DFT (r2SCAN) predicts that Co substituting for Cu in Ti4Cu2O (space group Fd-3m) (1 in 8) has a cell length a of 11.38 Å, a doped-site bond distance d_avg, averaged over the 12 nearest neighbours of 2.683 Å and a lattice volume change on a per-atom basis of -0.350 %.
r2SCAN+D3(BJ) gives Pb at the Ti position (Pb_Ti) in Ti2Cl3I3 (space group Amm2) (1/8 substitution) (remark: doubtful: the cells may differ in a second way, such as a distortion that only some of them made, so their differences needn't come from the stated change) a cell length a of 6.489 Å, a b lattice parameter of 11.70 Å, a cell parameter along the c axis of 6.913 Å, a doped-site bond distance d_avg, averaged over the 7 nearest neighbours of 3.104 Å and a lattice volume change on a per-atom basis of 6.391 %.
r2SCAN+D3(BJ) gives Al at the Nb position (Al_Nb) (site 1 of 2) in niobium diselenide (NbSe2) (space group P63/mmc) (1/12 substitution) a cell length a of 3.493 Å, a cell parameter along the c axis of 24.86 Å, a doped-site bond distance d_avg, averaged over the 6 nearest neighbours of 2.529 Å and a lattice volume change on a per-atom basis of 0.889 %.
DFT (r2SCAN) predicts that Sn at the As position (Sn_As) in Ag2CuAsSe4 (space group I-4) (1/5 substitution) has a cell length a of 5.962 Å, a cell parameter along the c axis of 11.05 Å, a doped-site bond distance d_avg, averaged over the 4 nearest neighbours of 2.555 Å and a lattice volume change on a per-atom basis of 0.824 %.
DFT (r2SCAN) gives Sc3In3Al2N8 (space group P3m1) a cell length a of 6.866 Å and a cell parameter along the c axis of 5.365 Å.
DFT (r2SCAN) gives Nb2TiVO8 (space group Cmmm) a cell length a of 6.581 Å, a b lattice parameter of 6.679 Å, a cell parameter along the c axis of 6.063 Å, a density of 5.142 g/cm3, a mean distance to the closest neighbouring atom of 1.984 Å and a minimum interatomic distance of 1.962 Å.
DFT (PBEsol) gives UPd2Si2 (space group Fmmm) a cell length a of 5.653 Å, a b lattice parameter of 5.662 Å and a cell parameter along the c axis of 10.24 Å.
DFT (PBEsol) predicts that Zr at the Pu position (Zr_Pu) in C15 PuIr2 (1/8 substitution) has a cell length a of 7.462 Å, a doped-site bond distance d_avg, averaged over the 16 nearest neighbours of 3.114 Å and a lattice volume change on a per-atom basis of -0.661 %.
DFT (r2SCAN) predicts that As at the Si position (As_Si) (next to 6 Mo, 3 Si and 1 Ti) in Ti2Mo4Si5 (space group C2/c) (1/20 substitution) has a cell length a of 9.223 Å, a b lattice parameter of 16.38 Å, a cell parameter along the c axis of 5.042 Å, a doped-site bond distance d_avg, averaged over the 10 nearest neighbours of 2.683 Å and a lattice volume change on a per-atom basis of 0.356 %.
hybrid DFT (HSE06) gives MgSbSe2Br (space group C2/m) a cell length a of 13.32 Å, a b lattice parameter of 3.934 Å, a cell parameter along the c axis of 10.26 Å, a density of 4.743 g/cm3, a mean distance to the closest neighbouring atom of 2.637 Å and a lattice angle β of the conventional cell of 90.06 degrees.
DFT (r2SCAN) gives Lu at the W position (Lu_W) in WAlO4 (space group Cmmm) (25% Lu doping) a cell length a of 6.416 Å, a b lattice parameter of 6.538 Å, a cell parameter along the c axis of 2.967 Å, a doped-site bond distance d_avg, averaged over the 6 nearest neighbours of 2.136 Å and a lattice volume change on a per-atom basis of 4.742 %.
DFT (r2SCAN) predicts that Cl at the S position (Cl_S) in AgCuHgGeS4 (space group I-4) (1/16 substitution) has a cell length a of 5.751 Å, a cell parameter along the c axis of 10.62 Å, a doped-site bond distance d_avg, averaged over the 4 nearest neighbours of 2.854 Å and a lattice volume change on a per-atom basis of 2.444 %.
hybrid DFT (HSE06) predicts that Sb at the Mg position (Sb_Mg) in magnesium metasilicate post-perovskite (1/12 substitution) has a cell length a of 2.694 Å, a b lattice parameter of 9.317 Å, a cell parameter along the c axis of 6.699 Å, a doped-site bond distance d_avg, averaged over the 8 nearest neighbours of 2.360 Å and a lattice volume change on a per-atom basis of 3.948 %.
DFT (r2SCAN) predicts that VTa2NbC4 (space group I-4m2) has a cell length a of 4.412 Å and a cell parameter along the c axis of 8.797 Å.
DFT (PBEsol) gives CaNb3O8 (space group Cm) a cell length a of 13.15 Å, a b lattice parameter of 3.897 Å and a cell parameter along the c axis of 6.910 Å.
DFT (r2SCAN) predicts that Ca5Pt2 (space group C2/c) has a cell length a of 16.12 Å, a b lattice parameter of 6.670 Å, a cell parameter along the c axis of 7.623 Å, a density of 4.828 g/cm3, a mean distance to the closest neighbouring atom of 2.907 Å and a lattice angle β of the conventional cell of 97.47 degrees.
DFT (r2SCAN) gives Mn substituting for Ru in Mg2RuGa (space group P63/mmc) (1 in 8) a cell length a of 4.334 Å, a cell parameter along the c axis of 8.735 Å, a doped-site bond distance d_avg, averaged over the 3 nearest neighbours of 2.572 Å and a lattice volume change on a per-atom basis of 1.393 %.
DFT (PBEsol) gives Cu at the Ni position (Cu_Ni) (site 1 of 3) in Cr3Ni5 (space group Cmmm) (1/20 substitution) (remark: doubtful) a cell length a of 6.974 Å, a b lattice parameter of 7.200 Å, a cell parameter along the c axis of 3.443 Å, a doped-site bond distance d_avg, averaged over the 12 nearest neighbours of 2.503 Å and a lattice volume change on a per-atom basis of 0.444 %.
DFT (r2SCAN) predicts that Mg6CdZnO8 (space group C2/m) has a cell length a of 19.96 Å, a b lattice parameter of 3.021 Å, a cell parameter along the c axis of 5.246 Å and a lattice angle β of the conventional cell of 95.16 degrees.
Experimentally, CoGa (Pm-3m) has a = 2.88 Å (CsCl type). DFT (r2SCAN) gives CsCl-type CoGa a cell length a of 2.844 Å.
DFT (r2SCAN) gives Ag2HgSnSe2Te2 (space group Fmm2) a cell length a of 8.758 Å, a b lattice parameter of 9.001 Å and a cell parameter along the c axis of 12.60 Å.
hybrid DFT (HSE06) predicts that B substituting for Al in chalcopyrite CuAlS2 (space group I-42d) (25% B) has a cell length a of 5.252 Å, a cell parameter along the c axis of 10.12 Å, a doped-site bond distance d_avg, averaged over the 4 nearest neighbours of 1.961 Å and a lattice volume change on a per-atom basis of -6.007 %.
DFT (r2SCAN) gives TiFe2Al5 (space group I4/mmm) a cell length a of 3.843 Å and a cell parameter along the c axis of 15.27 Å.
DFT (r2SCAN) gives Rb4Sn2Te9I (space group Cm) (middle dopant–dopant configuration) a cell length a of 16.82 Å, a b lattice parameter of 12.71 Å, a cell parameter along the c axis of 12.20 Å and a shortest I···I pair distance d_min of 4.304 Å.
DFT (r2SCAN) predicts that GaAl3N2As2 (space group Pm) has a cell length a of 5.752 Å, a b lattice parameter of 3.564 Å and a cell parameter along the c axis of 6.164 Å.
DFT (r2SCAN) predicts that HfTi4C5 (space group I4/m) has a cell length a of 6.951 Å and a cell parameter along the c axis of 4.406 Å.
DFT (PBEsol) predicts that a (110) film of MgScAu2 (~9 Å thick) has a cell length a of 4.670 Å, a b lattice parameter of 6.604 Å, a mean distance to the closest neighbouring atom of 2.800 Å and a separation of the outermost nuclei along the surface normal of 7.037 Å.
DFT (PBEsol) predicts that Zn at the Pt position (Zn_Pt) (site 2 of 3) in CoPt5Ni4 (space group P4/mmm) (10% Zn doping) has a cell length a of 2.663 Å, a cell parameter along the c axis of 17.98 Å, a doped-site bond distance d_avg, averaged over the 12 nearest neighbours of 2.608 Å and a lattice volume change on a per-atom basis of -0.985 %.
DFT (r2SCAN) predicts that SrAl2Te4 (space group Cccm) has a cell length a of 6.756 Å, a b lattice parameter of 11.85 Å and a cell parameter along the c axis of 11.89 Å.
r2SCAN+rVV10 predicts that Fe substituting for Pt (next to 3 S and 3 Se) in Pt2SSe3 (space group P3m1) (1 in 8) has a cell length a of 3.680 Å, a cell parameter along the c axis of 10.18 Å, a doped-site bond distance d_avg, averaged over the 6 nearest neighbours of 2.384 Å and a lattice volume change on a per-atom basis of -3.569 %.
DFT (r2SCAN) gives Ga at the Al position (Ga_Al) in antiperovskite Y3AlC (1/8 substitution) a cell length a of 4.884 Å, a doped-site bond distance d_avg, averaged over the 12 nearest neighbours of 3.444 Å and a lattice volume change on a per-atom basis of -0.240 %.
DFT (r2SCAN) predicts that Mo at the Hf position (Mo_Hf) in Hf3V2Ge3 (space group P63/mcm) (1/12 substitution) has a cell length a of 7.691 Å, a cell parameter along the c axis of 5.175 Å, a doped-site bond distance d_avg, averaged over the 5 nearest neighbours of 2.644 Å and a lattice volume change on a per-atom basis of -1.244 %.